First-principles data

Rb2K2CdP2 in R-3m / r2SCAN meta-GGA / V/N: 38.3 Å^3/atom